First-principles data

baddeleyite-type HfO2, Hf-site Hg, charge -1, spin 1/2, about C1 symmetry, nucleus: O with 3 Hf at 2.05 to 2.14 Å, 2.67 Å from the atom with the most spin
functional: r2SCAN on HSE06 geometries
remark: in a test radical the isotropic part was over 25% off the all-electron value
¹⁷O Fermi contact term: -5.43 MHz
¹⁷O anisotropic hfi parameter (A∥ − a)/2: -5.29 MHz

rutile SnO2, Sn-site Hg, charge 0, spin 1, about D2h symmetry, nucleus: Sn with 6 O at 2.05 to 2.07 Å, 3.75 Å from the atom with the most spin, mean of 4 alike
functional: r2SCAN on HSE06 geometries
integrated spin magnetization in the atom's Voronoi volume: 0.000 electrons

decomposition of surface-bound SiF2(CH3)2 to surface-bound SiF(CH3)2 and fluorine adatom on Pt(111)
functional: RPBE//rev-vdW-DF2
apparent activation energy relative to the gas-phase reactant: 1.86 eV

amorphous indium gallium zinc oxide with an atomic ratio of In:Ga:Zn = 5:1:3, O atom (bonded to 3 In and 1 Zn; 3.36 Å from the defect) at an O vacancy holding one H (charge -1; as H on metal; the missing O was bonded to 4 In; nearest metals In at 1.7 Å, In at 1.8 Å, In at 2.2 Å, In at 2.4 Å and Zn at 3.2 Å)
functional: HSE06 on r2SCAN geometries
remark: such values missed their lab check; a learned potential made the glass; it may ionize in a larger cell; metals trap two of the electrons, and in HSE06 such forms are almost never as stable as charge +1
C_Q (e²qQ/h) of ¹⁷O: 1.45 MHz